compound & space group & case & method & remark & result \\
\hline
Zn2SnO4 & P4122 & Sb on Sn's site, with the pure elements as reservoirs & rev-vdW-DF2 with HSE06 band edges & not checked against measurements & formation energy with Fermi level in mid gap -0.02 eV; most stable charge with Fermi level in mid gap 1 e \\
isolated neutral F–Se atom pair & - & lowest electronic state found, spin-unrestricted & scalar-relativistic r2SCAN & - & net number of unpaired spins (0.15 Å apart) 1; net number of unpaired spins (0.2 Å apart) 1; net number of unpaired spins (0.25 Å apart) 1; net number of unpaired spins (0.3 Å apart) 1; net number of unpaired spins (0.35 Å apart) 1; net number of unpaired spins (0.4 Å apart) 1 \\